First-principles data

gaseous ZrF4(CO) (name: carbonyltetrafluorozirconium) was studied in PBE0-D3(BJ)//ωB97X-D3(BJ) (remark: not checked against measurements), where its vertical ionisation energy (VIE) equals 13.61 eV, its electron affinity (adiabatic) equals 1.28 eV and its anion VDE equals 2.56 eV. Within transition-state theory on r2SCAN+rVV10, the reaction Ru(PhEt)(Et-chd) → Ru(PhEt)* + Et-chd* (Ru(PhEt)(Et-chd) = (1-ethyl-1,4-cyclohexadiene)(ethylbenzene)ruthenium) at a full inhibitor layer of pyridine (bound by pyridine → C5H4N* + ½ H2; 4.5 per nm²) on clean TiN(100) (1.78 nm² cell, gas at 10 Pa) (remark: not checked against measurements; a structure isn't fully relaxed; a surface atom is drawn up, over an unknown barrier; from a constrained structure, not a true saddle; its electronic state is in doubt; the final products' energy is unknown; with estimated vibrations) is found to have a log10 of the net turnover frequency in s⁻¹ at 150 °C, neglecting competing reactions of -77.2, a log10 of the net turnover frequency in s⁻¹ at 250 °C, neglecting competing reactions of -62.7 and a log10 of the net turnover frequency in s⁻¹ at 350 °C, neglecting competing reactions of -52.8. Within ωB97M-V/SMD//B3LYP-D4, Si-N bond breaking in silicon nitride (modeled by the cluster Si(NH2)2F-NHSiH3) by an aqueous etchant of HF plus HCl (3 further explicit waters, etchant at 1 mol/L, its parts already together, associative path) (remark: this method missed its lab check) is found to have a G_rel of the reactant complex (RC) at 25 °C, with the infinitely separated reactants set to zero of -15.3 kJ/mol, a free energy of TS1 (Si–F formation with H transfer) relative to the isolated reactants at 25 °C of -13.3 kJ/mol, a ΔG(INT1, adduct) at 25 °C relative to separated reactants of -64.0 kJ/mol, a relative free energy of the second transition structure (H transfer) at 25 °C, with the sum of the isolated reactants set to zero of -49.1 kJ/mol, a relative free energy at 25 °C of the adduct formed as the second intermediate, with the sum of the isolated reactants set to zero of -72.3 kJ/mol and a Gibbs free energy of TS3 (Si-O bond formation) relative to the separated reactants at 25 °C of -59.5 kJ/mol. Within rev-vdW-DF2//r2SCAN+rVV10, the reaction Mo(CO)6 → Mo(CO)5* + CO at a full inhibitor layer of 1,3-dimethylimidazol-2-ylidene (bound by IMe + H* → C5H9N2*; 0.7 per nm²) on amorphous SiO2 with 4.1 OH per nm² (1.45 nm² cell) (remark: not checked against measurements; one patch of a glass that a learned potential made; the slab has a lower form) is found to have an adsorbed-product state energy with respect to the isolated reactants of -0.13 eV and a reaction energy from the separated reactants to the separated products of 0.07 eV.